* SrMgPd, (100) film, about 8 Å thick, with Ni for the outermost Pd: HISS electron work function 3.50 eV
* WMoIrAg (010) surface (space group Pmm2), 11.2 Å film: DFT (r2SCAN) electron work function 4.95 eV
* Rh$_{5}$Co (10$\bar{1}$0) surface (space group P$\bar{3}$m1), 6.9 Å film: DFT (r2SCAN) (remark: doubtful) electron work function 4.70 eV
* Mg$_{8}$ScPt$_{6}$ (10$\bar{1}$1) surface (space group R$\bar{3}$), 12.3 Å film: DFT (PBEsol) electron work function 3.73 eV
* ScNbC$_{2}$ (11$\bar{2}$0) surface (space group P6$_{3}$/mmc), 4.8 Å film: HSE03 electron work function 3.46 eV
* MoCo$_{2}$ (001) surface (space group Cmcm), 10.2 Å film: DFT (PBEsol) electron work function 4.91 eV
* La$_{6}$PSb$_{5}$ (010) surface (space group C2/m), 20.3 Å film: DFT (r2SCAN) electron work function 3.79 eV
* AgTeSe$_{4}$ (110) surface (space group P2/c), 7.9 Å film: DFT (r2SCAN) electron work function 5.09 eV
* Hf$_{2}$ZrN (100) surface (space group Pnna), 11.1 Å film: hybrid DFT (HSE06) electron work function 3.16 eV
* ZrPd$_{2}$Si$_{2}$ (010) surface (space group Cmc2$_{1}$), 22.4 Å film: DFT (r2SCAN) electron work function 4.36 eV
* Ba$_{2}$ScO$_{4}$ (100) surface (space group I4/mmm), 4.1 Å film: WC electron work function 3.83 eV
* Pt$_{5}$Al (10$\bar{1}$0) surface (space group P$\bar{6}$2m), 8.3 Å film: r²SCAN+SOC electron work function 5.32 eV